Calculated properties

According to DFT-HSE06, MgPb4S5 in R-3m has a theoretical minimum direct band gap of 1.060 eV.
At the TASK level, manganese(II) oxide in Cmc21 ((001)-plane biaxial strain: -3%, cell clamped out of plane) shows a max. atomic spin moment m_s of 4.454 μ_B. As measured, unstrained MnO (Fm-3m) has an ordered moment of 4.8 μB (for Mn).
At the DFT-HSE06 level, CsYHgBr6 in P312 (at 1 GPa) shows a theoretical bandgap energy of 3.16 eV.
According to HSE12s, Au2LaSrP2 in P-3m1 (-2.4% [11-20] uniaxial strain) has a theoretical bandgap energy of 0.00 eV.
According to PBEsol+DMFT, Co2CaSiSb in Fmm2 has a maximum PM-phase persistent d-shell moment of 0.198 μ_B, a largest equal-time local magnetic moment of any d shell of 1.371 μ_B and a mass enhancement factor of 1.380.
At the r2SCAN+D4 level, CuPS3 in P42/mnm (at a pressure of 4 GPa) shows a lowest zone-center optical phonon frequency (negative if imaginary) of 47.81 1/cm, an average ε_∞ of 7.399 and an orientationally averaged refractive index in the long-wavelength limit of 2.720.
According to DFT-HSE06, AlWTi2 in Fm-3m has a formation energy per atom of -0.27 eV/atom.
At the DFT-PBEsol level, Zn6MgTe7 in R3m shows an average volume per atom of 28.6 Å³/atom.
At the DFT-PBEsol level, Hg8S6TeSe in Pm (remark: without LO-TO splitting) shows a highest phonon wavenumber at q = 0 (without LO–TO splitting) of 274 1/cm.
According to DFT-r2SCAN, In2C3N6 in C2/m has an average volume per atom of 11.6 Å³/atom.
According to PET-OMat-S (machine-learned potential), NbK3Se4 in I-43m has a single-crystal elastic constant C11 of 33.98 GPa, a single-crystal elastic constant C12 of 5.49 GPa and a single-crystal elastic constant C44 of -1.26 GPa.
According to rMS-RPBEl, PdPt6Ti in P4/mmm (at a pressure of 10 GPa) has an average volume per atom of 14.3 Å³/atom.